Computed values

We ran GFN1-xTB (tight binding) on Ga5N4Sb (space group No. 119) (remark: without LO-TO splitting) and found that its highest phonon wavenumber at q = 0 (without LO–TO splitting) is 494 cm^-1.

We ran EV93 on MgNaBN2 (space group No. 119) and found that its calculated energy band gap is 2.5 eV.

We ran PBEsol on sphalerite-type CdTe (sheared by +4.5% between the [001] and [110] axes) and found that its lowest q = 0 optical phonon frequency ν_opt (minus sign if imaginary) is 139.6 cm^-1.

When As2Se3 (space group No. 12) (-1.5% strain along [010], no Poisson relaxation) is calculated with rev-vdW-DF2, the calculated energy band gap is 0.6 eV. When unstrained As2Se3 (amorphous) is measured, the optical gap is 1.8 eV (bulk glass).

We ran PBEsol on CdZn5S4Te2 (space group No. 8) (remark: doubtful) and found that its reciprocal of the direction-averaged inverse hole effective mass is 0.531 m0.

We ran PBEsol on RhPt2NiAl4 (space group Cmmm) and found that its DOS within ~0.2 eV of EF is 0.408 states/eV per atom.

When CuBaF4 (space group No. 127) is calculated with PBEsol (remark: doubtful), the reciprocal of the direction-averaged inverse hole effective mass is 3.342 m0.

When WMo2Nb (space group No. 40) is calculated with PET-OMat-S (machine-learned potential), the V/N is 17 Å^3/atom.

When SnIn3Sr2 (space group No. 8) is calculated with BEEF-vdW, the V/N is 32 Å^3/atom.

When MgCs2H4 (space group No. 139) is calculated with GW (G₀W₀@r²SCAN), the calculated energy band gap is 5.2 eV.

When YScN2 (space group No. 99) is calculated with r2SCAN, the lowest q = 0 optical phonon frequency ν_opt (minus sign if imaginary) is 55.51 cm^-1.

When MoVN (space group No. 129) (in the NbMoN lattice) is calculated with HISS, the lowest q = 0 optical phonon frequency ν_opt (minus sign if imaginary) is -142.4 cm^-1.

When Zn7SeTe6 (space group No. 160) is calculated with PET-OMAD-S (machine-learned potential), the C44 is 20.13 GPa, the ν_VRH is 0.298, the longitudinal sound velocity vl (polycrystalline) is 3.776 km/s, the polycrystalline transverse sound velocity is 2.026 km/s and the elastic Debye temperature θD is 224.0 K.

When SrCoSi (space group P4/nmm) is calculated with PET-OMat-S (machine-learned potential), the V/N is 23 Å^3/atom.

When AgTeS (space group P1) is calculated with OFR2, the reciprocal of the direction-averaged inverse hole effective mass is 0.847 m0.

We ran rVV10 on Y2ZnPd3 (space group R-3m) and found that its V/N is 19 Å^3/atom.

We ran PBEsol on SrZn2InSi (space group I4mm) and found that its V/N is 21 Å^3/atom.

When B2 AlTi (space group No. 221) is calculated with r2SCAN, the E_f is -0.3 eV/atom. Experiment gives AlTi (P4/mmm) a formation enthalpy of -75 kJ/mol (298 K).

When Pd3Ba2 (space group No. 71) is calculated with r2SCAN, the E_f is -0.6 eV/atom.

We ran MACE-MPA-0 (machine-learned potential) on Ba3SrNi4Si4 (space group I4mm) and found that its VRH shear modulus G is 12.44 GPa, its Young's modulus (Voigt–Reuss–Hill average) is 32.38 GPa, its largest normal-mode wavenumber at the simulation cell's Brillouin-zone center is 296.2 cm^-1, its ΔH_mix relative to BaNiSi (P4/nmm) and SrNiSi (P4/nmm) is 8.729 meV/atom, its ν_VRH is 0.301 and its longitudinal sound velocity vl (polycrystalline) is 3.158 km/s.

When Y2TeSe (space group No. 160) (uniaxially strained by +1.5% along [11-20]) is calculated with HSE06, the calculated energy band gap is 0.0 eV.

When NbZr3N4 (space group No. 139) is calculated with PBEsol, the calculated energy band gap is 0.0 eV.

We ran r2SCAN on Zn3Cu2Ta (space group No. 123) and found that its ρ(300 K) is 11 micro-ohm cm.

We ran HISS on Ga5In3Se5S3 (space group No. 156) (at p = 4 GPa) and found that its calculated minimum direct energy gap is 2.094 eV.